Computed values

compound; space group; system; theory; result
(1 1 1)-oriented CsCl-type VMn surface; -; -; r2SCAN meta-GGA; E_surf 2.6 J/m^2
tetragonal intermetallic MgMnAl2; P4/nmm; -; r2SCAN meta-GGA; bulk modulus K 80 GPa
orthorhombic Ti3Sn9O16 (titanium tin oxide); C222; -; r2SCAN meta-GGA; "⟨γ⟩_Wulff 0.37 J/m^2; percentage area of the main crystallographic form in the equilibrium habit 31 %; Wulff shape flatness 1.12; elongation of the Wulff polyhedron 2.91; sphericity (Wulff construction) 0.80; formation energy E_f of 5 nm NPs -1.981 eV per atom"
orthorhombic TaNi2Te2 (tantalum nickel telluride); Pnma; -; r2SCAN+rVV10; "shear modulus μ 28 GPa; elastic modulus 72 GPa"
orthorhombic intermetallic Co2NiPt3; Cmmm; -; r2SCAN meta-GGA; "largest atomic magnetic moment 2.22 μ_B; saturation magnetic polarisation Js 0.91 T; spin polarization ratio at the Fermi energy (absolute value) 59 %; magnetic energy difference ΔE = E_other − EFM (lowest-energy other order) 30 meV per magnetic atom"
trigonal Ti4Cd4InB6 (titanium cadmium indium boride); P3m1; -; DFT (PBEsol); "mass density 6.86 g/cc; energy relative to competing phases 37 meV/atom; electronic DOS g(EF) 0.37 per eV per atom"
HoPdSb; F-43m; -; r2SCAN meta-GGA; ΔHf -1.3 eV per atom
orthorhombic BaB2Se6; Cmce; -; r2SCAN+rVV10; "conduction-band density of states effective mass 2.23 m_0; hole density-of-states effective mass 0.73 m_0; minimum energy separation to the next conduction band for states near the CBM 0.13 eV; effective electron mass mn* in the direction of lowest mass 0.78 m_0; largest principal value of the conduction-band effective mass tensor 4.28 m_0; energy separation between the CBM and the opposite-spin conduction band edge 0.00 eV"
(1 1 0)-oriented monoclinic intermetallic Sr2Pd2In surface; C2/c; -; r2SCAN+rVV10; E_surf 0.9 J/m^2
triclinic TcSi24O47; P1; -; r2SCAN meta-GGA; ΔHf -2.9 eV per atom
BaO; F-43m; face: (0 0 1); r2SCAN+rVV10; (001) surface energy (lowest-energy termination) 0.87 J/m^2
monoclinic K2SnCl4 (potassium tin chloride); Cc; -; r2SCAN meta-GGA; mean atomic volume 30 Å³ per atom